Computed values

Formula & Space group & Case & Theory & Remark & Result \\
\hline
zincblende SiGe & - & Pt replacing Si, an ordered alloy, charge +1, spin 1/2, about C3v symmetry, nucleus: Ge with 4 Si at 2.40 to 2.41 Å, 6.12 Å from the atom with the most spin, mean of 3 alike & PBEsol on HSE06 geometries & sensitive to the k-mesh & Voronoi spin population of the atom 0.015 electrons \\
non-crystalline In–Ga–Zn oxide with [In]:[Ga]:[Zn] = 1:1:4 & - & O atom (neighbours Zn at 1.99 Å (which has 4 O), In at 2.14 Å (6 O), In at 2.21 Å (5 O), In at 2.44 Å (6 O); 2.55 Å from the defect) at an O vacancy holding one H (charge -1; as H on metal; the missing O was bonded to 1 In and 2 Zn; nearest metals Zn at 1.6 Å, Zn at 1.8 Å, In at 1.8 Å, In at 2.8 Å and Zn at 2.8 Å) & LAK ΔSCF on r2SCAN geometries & not checked against measurements; a learned potential made the glass; metals trap two of the electrons, and in HSE06 such forms are almost never as stable as charge +1; without the cell's charged background, about 0.2 eV higher per unit of positive charge & O 1s BE shift vs. mean O BE of the defect-free film -0.75 eV \\
a-InGaZnO₄ (cooling rate 270 K/ps) & - & O atom (bonded to 3 In; 3.01 Å from the defect) at an O vacancy with one H 2.3 Å away (charge -1; as H on metal; the missing O was bonded to 2 In and 2 Zn; the metals nearest to the vacant site are Zn at 1.6 Å, In at 1.8 Å, Zn at 1.9 Å, In at 2.3 Å and Ga at 3.4 Å) & DFT-r2SCAN & not checked against measurements; a learned potential made the glass; it may ionize in a larger cell; metals trap two of the electrons, and in HSE06 such forms are almost never as stable as charge +1; without the cell's charged background, about 0.2 eV higher per unit of positive charge; with the core hole its sign may differ & O 1s binding energy shift without final-state effects, relative to the O average in the defect-free film -0.48 eV; initial-state O 1s core-level binding energy shift relative to the same atom in the defect-free structure 0.12 eV \\
HfO₂(001) (monoclinic, hydroxylated, bridging OH at 7.6 nm⁻²) & - & Cl atom (bonded to Si, and to Hf of the surface; accepting an H bond from O; one of 2 alike) of intact adsorbed SiCl4, θ = 0.95 nm⁻² & PBEsol ΔSCF on r2SCAN+rVV10 geometries & not checked against measurements & Cl 2p3/2 BE shift (reference: Cl attached to Si in SiCl₄ vapor) -2.74 eV \\
layered hexagonal AlN co-doped with 25 cat% Zn and 25 cat% Ge, held flat & - & fully relaxed, single Al₂₄Zn₁₂Ge₁₂N₄₈ SQS & DFT-PBEsol & not checked against measurements & a-axis length 3.315 Å; unit-cell parameter c 4.411 Å \\
OH-terminated amorphous SiO₂ (4.1 OH nm⁻²) & - & reaction O-Si(NCO)3* + H2O → O-Si(NCO)2(OH)* + HNCO (co-reactant's ligand exchange; following O-H* + Si(NCO)4 → O-Si(NCO)3* + HNCO; the grafted Si is bonded to one O of the surface), 1.45 nm² supercell & HSE06-D3(BJ)//r2SCAN+rVV10 & not checked against measurements; one patch of a glass that a learned potential made & adsorption energy prior to reaction (negative values indicate binding) -0.50 eV; reaction energy with reactants and products at infinite separation -0.09 eV; E(adsorbed products before desorption) − E(separated reactants) -0.83 eV; desorption energy of the gas-phase product 0.75 eV \\
TiSi & Pnma, No. 62 & Ge interstitial & PBEsol on r2SCAN geometries & not checked against measurements; it pushes an atom of Si off its site & heat of solution of Ge from bulk germanium 4.02 eV \\
CCO adsorbed on Rh(211) already carrying 3.7 CHC adsorbates per square nanometre & - & surface cell area 1.07 nm² & rev-vdW-DF2 & - & closest C(ads)–Rh(surf) contact 1.97 Å; C–C bond distance in the adsorbate 1.40 Å; d(C–O) in the adsorbate 1.19 Å \\
InF₃ surface with (011̄2) orientation & - & ligand transfer F* + SiCl4 → Cl* + SiFCl3, which hands Cl to a top In atom (originally bonded to 6 F; already with 1 Cl in place of as many F), 1.17 nm² surface cell & ωB97M-V//r2SCAN+rVV10 & not checked against measurements; other bonds change too; the product has a lower form & ΔE (separated reactants → separated products) -0.04 eV; product desorption energy 0.91 eV \\
GaN (P63mc) with F on 2.78% of the N sites (1.2×10²¹ cm⁻³) & - & periodic array of neutral dopants, at the undoped r2SCAN lattice, site symmetry m, no spin-orbit coupling & DFT-r2SCAN & not checked against measurements; another form is close in energy, and other methods may prefer it & conduction band velocity renormalization v/v_undoped at the nominal Fermi level for one electron per dopant (corrected for Brillouin-zone folding) 0.63; unfolded conduction band (CB) weight at the Fermi level for an electron density equal to the dopant density 55 %; F contribution to the conduction band at the energy reached by filling it with one electron per dopant 2.5 %; percentage contribution of the replaced atom to the undoped conduction band, at the level it would fill to if each dopant gave one electron 1.8 % \\
hydroxyl-terminated α-Al₂O₃(0001) at a bridging OH coverage of 15.3 nm⁻² & - & O atom (in a molecule with no bond to the surface; bonded to C and Si; one of 4 alike) of intact adsorbed Si(OEt)4, θ = 0.73 nm⁻² & r2SCAN ΔSCF on r2SCAN+rVV10 geometries & not checked against measurements & ΔBE(O 1s) vs. O bonded to C and Si in TEOS(g) -0.53 eV; initial-state part of the O 1s shift (relative to O bonded to C and Si in gaseous Si(OEt)4) 0.22 eV; final-state (screening) part of the O 1s shift (relative to O bonded to C and Si in gaseous Si(OEt)4) -0.75 eV \\
bare monoclinic ZrO2(-111) & - & surface Zr atom (bonded to 6 O, and to C of the adsorbate; 0.8 Å below the adsorbate-free surface's top heavy atom) beside intact adsorbed AlEt3, coverage 0.75 per nm² & PBEsol ΔSCF on r2SCAN+rVV10 geometries & its lab check passed, but had no case like this; its calibration, in a metal, may not carry over; less sure for a transition metal in a compound & Zr 3d5/2 BE (vs. E_vac of the adsorbate-free surface, one-point calibration to experiment) 186.39 eV \\
magnesium cluster containing 6 atoms, supported on molybdenum(110) & - & unreacted adsorbed state & DFT-PBEsol & the same calculation in r2SCAN+rVV10 missed its lab check; a larger cell may hold a lower, longer shape & E_upright/heaped − E_flat 1.44 eV \\
β-Si₃N₄(101̄0) (4.5 NH₂/nm², 4.5 NH/nm²) & - & Zr atom (bonded to 4 Cl, and to 2 N of the surface) of intact adsorbed ZrCl4, θ = 0.76 nm⁻² & HSE06 ΔSCF on r2SCAN+rVV10 geometries & not checked against measurements; less sure for a transition metal in a compound & shift in Zr 3d5/2 core ionisation energy relative to zirconium attached to 4 Cl in ZrCl₄ gas -3.10 eV \\
non-crystalline In–Ga–Zn oxide with [In]:[Ga]:[Zn] = 1:3:6 & - & O atom (bonded to 1 In, 1 Ga and 1 Zn at 1.85 to 2.01 Å), quenched structure 7, no defects & LAK on r2SCAN geometries & such values missed their lab check; a learned potential made the glass & C_Q (e²qQ/h) of ¹⁷O 4.66 MHz \\
GaSb & F4̄3m, No. 216 & under uniaxial compression along [110], all other stress components relaxed & DFT-r2SCAN & - & ε_trans (⊥ load, ⊥ [001]) at ε_axial = −0.8% 0.0 %; ε_trans (⊥ load, ⊥ [001]) at ε_axial = −2% 0.0 %; ε_trans (⊥ load, ⊥ [001]) at ε_axial = −4% 0.1 %; ε_trans (⊥ load, ⊥ [001]) at ε_axial = −6% 0.2 %; ε_trans (⊥ load, ⊥ [001]) at ε_axial = −8% 0.4 %; ε_trans (⊥ load, ⊥ [001]) at ε_axial = −10% 0.5 % \\
P_W substitutional defect at the coincidence-site interface of tetragonal-phase WSi₂(110) and Ta-terminated WC-structured TaN(0001) & - & interfacial solute density of one atom per 0.71 nm², 4:9 surface cells in coincidence at 0.2°, TaN side strained by 3.1% and 2.3% & DFT-r2SCAN & this method missed its lab check; an idealized interface, with no sites tried inside the TaN; the host has moments that may be an artifact; the conductor would break within itself first & Rice-Wang change in work of separation per solute atom, solute on the TaN fracture surface (negative if embrittling) -3.39 eV; solute-induced change in the work of separation per unit area, with the solute left on the TaN fracture surface -0.77 J m-2 \\
NH₂/H-terminated AlN(101̄0) (one NH₂ per surface Al, one H per surface N) & - & reaction N-AlMe(OiPr)* + NH2 → N-Al(OiPr)(CH2)* + NH3 (hydrogen abstraction by a radical; following N-H* + AlMe2(OiPr) → N-AlMe(OiPr)* + CH4; the grafted Al is bonded to one N and one NH2 of the surface), 0.93 nm² supercell & transition-state theory on r2SCAN+rVV10 & not checked against measurements & log_10 k(100 °C) for barrier crossing by the adsorbed reactant (k in s⁻¹) 9.8 \\
amorphous In-Zn oxide (In:Zn = 1:5) & - & O atom (bonded to 4 Zn; 2.54 Å from the defect) at an O vacancy holding two H (charge 0; as two H on metals; the missing O was bonded to 4 Zn; nearest metals Zn at 1.7 Å, Zn at 2.0 Å, Zn at 2.1 Å, Zn at 2.6 Å and In at 3.1 Å) & HSE06 on r2SCAN geometries & such values missed their lab check; a learned potential made the glass; the sign means little, as η is near 1 & C_Q (e²qQ/h) of ¹⁷O -1.00 MHz \\
aqueous [AsO(PO4)(OH)]³⁻ & - & trigonal pyramidal, singlet, ligand bound by 1 phosphoryl O; ligand, in any protonation state: phosphate & B3LYP-D4/C-PCM with no outer waters & - & highest vibrational wavenumber in the harmonic approximation 3197 cm-1 \\
bilayer of a-Al₂O₃ on top of a-InGaZn₄O₇ & - & added N atom (bonded to 2 Al at 1.86 to 1.91 Å, 1 Ga at 1.95 Å and 1 Zn at 1.99 Å; 1.3 Å into the amorphous Al2O3 from the interface) at an O vacancy with 2 N in place of 2 O beside it (charge +2; 1.2 Å into the amorphous Al2O3 from the interface) in a stack & r2SCAN ΔSCF on HSE06 geometries & atoms' shifts narrowly missed their lab check; one small model of the interface; includes a wider rearrangement of the stack & core-level N 1s binding energy (on a scale that puts the mean O 1s line of the amorphous Al2O3 at 531 eV, calibrated to one measured line of each element) 397.22 eV \\
gaseous NF3 & - & name: nitrogen trifluoride & G0W0@ωB97X-D3(BJ)//ωB97X-D3(BJ) & - & binding energy of occupied level 1, counted from the highest, with levels of like energy grouped 13.7 eV; binding energy of occupied level 2, counted from the highest, with levels of like energy grouped 16.1 eV; binding energy of occupied level 3, counted from the highest, with levels of like energy grouped 16.5 eV; binding energy of occupied level 4, counted from the highest, with levels of like energy grouped 17.8 eV \\
HfN film grown by thermal ALD from sequential HfBr₄ and (CH₃)₃CNH₂ exposures, in that order, on Hf/N-terminated HfN(100) & - & doses: 10 Pa for 2 s then 100 Pa for 10 s, with 5 s purges & a mean-field microkinetic model on RPBE//rev-vdW-DF2 (worse than guessing on published processes) & this model missed its lab check; the model lacks some of a nitride's states, so a lack of growth may be false; no growth of HfN; that may be false, as this functional puts deposition too far uphill & net Hf growth per cycle at 100 °C 0.00 atoms/nm²; net N growth per cycle at 100 °C 0.00 atoms/nm²; net Hf growth per cycle at 200 °C 0.00 atoms/nm²; net N growth per cycle at 200 °C 0.00 atoms/nm²; net Hf growth per cycle at 300 °C 0.00 atoms/nm²; net N growth per cycle at 300 °C 0.00 atoms/nm² \\
an O vacancy with added H near the interface of orthorhombic Hf0.5Zr0.5O2(100) on amorphous Al2O3 & - & 0.0 Å into the amorphous Al2O3 from interface 1 & HISS & one site in one model; shallow levels aren't counted; the passivant doesn't stay bonded at the defect; its depth differs with its charge & equilibrium defect charge state for E_F at the orthorhombic Hf₀.₅Zr₀.₅O₂ VBM 3 e; stable charge state (E_F at CBM of orthorhombic Hf₀.₅Zr₀.₅O₂) -1 e \\
breaking of the Ti-O bond in a cluster model of TiO₂, Ti(OH)₃-OTi(OH)₃, on reaction with HF₂⁻ in the aqueous phase & - & 6 additional explicit H₂O, etchant at 1 mol L⁻¹, path starting with binding of the new group at the metal center & ωB97M-V/C-PCM//B3LYP-D4 & this method missed its lab check; the change with temperature is unreliable; a lower path may exist; the metal has fewer neighbors than in many solids, so may react far more easily than its film; the metal may hold too few waters; ωB97M-V's barriers on metals are below measured ones; forms with a further bridge, which can be much lower, were left out & per-bond log10 TST rate (rate in s⁻¹) for 1 M etchant at T = 80 °C 6.7 \\
wurtzite MgO:Zn with 1 Zn on the Mg sublattice, 16 formula units per cell & - & unstressed & DFT (LDA) & not checked against measurements; the wurtzite cell's phonons weren't tested & total energy referenced to the rock-salt polymorph 148.3 meV per formula unit \\
4H-SiC & P63mc & F on C's site next to interstitial O, 4H polytype, charge 0, Cs symmetry, local vibrational mode: the only one, an asymmetric Si-O-Si stretch & DFT-r2SCAN & may lie within the host's longitudinal optical band & ω_harm 1011 cm-1; ω_harm (96-site cell, 1 k-point) 1027 cm-1; ω_harm (¹⁶O→¹⁸O at defect O) 973 cm-1 \\
reaction Cu(hfac)2(g) + SiH4(g) → Cu(s) + SiH3OC(CF3)(CHC(CF3)(O))(g) + Hhfac(g) & - & Hhfac: hexafluoroacetylacetone (enol), hfac: hexafluoroacetylacetonate & optB88-vdW//rev-vdW-DF2 & this method missed its lab check, putting depositions too far uphill & reaction energy (electronic) -1.18 eV; reaction free energy ΔG(T = 200 °C, p_i = 1 bar for each gas) -1.32 eV; reaction free energy ΔG(T = 300 °C, p_i = 1 bar for each gas) -1.37 eV; reaction free energy ΔG(T = 400 °C, p_i = 1 bar for each gas) -1.42 eV \\
bare wurtzite ZnO(10-10) & - & band of the antisymmetric Zn-O stretch of O bonded to Mo and three Zn (mixed with the antisymmetric Mo-O stretch of O bonded to Mo and three Zn; the higher in wavenumber of 2 such; one mode per cell) at the reacting site after the step MoO2Cl2 → MoO2Cl* + Cl*, 1.3 nm² cell & r2SCAN+rVV10 & the product may have lower forms & average interatomic distance in the bonds that stretch 2.036 Å; bond-parallel Cartesian force constant k_∥ between the two bonded atoms 3.8 eV/Å² \\
the reaction CH2CH* → C2H2* + H* on Ir(100) & - & - & rev-vdW-DF2 & this method missed its lab check & intrinsic activation energy of the surface step, from the adsorbed reactant 0.27 eV \\
bilayer of a-HfO₂ on top of a-SiO₂ & - & added O atom (bonded to 4 Hf at 2.09 to 2.29 Å; 1.8 Å into the amorphous HfO2 from the interface) at interstitial O (charge 0; 1.8 Å into the amorphous HfO2 from the interface) in a stack & DFT-HSE06 & one small model of the interface; includes a wider rearrangement of the stack; atoms move off their sites & ground-state IAO charge of O -0.82 e \\
glassy phosphosilicate network of composition Si₃₂P₄O₇₄ with 0.125 P atoms per Si & - & reaction P-O + CH3OH → P-OCH3 + H-O of one molecule with one P-O bond, one P–O site (1.59 Å) chosen for a low transition state, P attacked and bonded to 4 O, O leaving and bonded to 1 P and 1 Si at 136° to the bond, at the saddle point of the reaction & r2SCAN+rVV10 & the glass is a bond-switching model; the highest of 2 saddles; the H passes by way of another atom; a higher saddle may lie on the way & partial-Hessian imaginary frequency (remaining host atoms fixed) 1057 cm-1; internuclear distance r between the attacked phosphorus and the leaving oxygen 1.65 Å; distance between the attacked P and the O of the molecule 1.92 Å; distance between the attacking molecule's oxygen and the transferring hydrogen 1.28 Å; r(leaving O···transferred H) 3.27 Å \\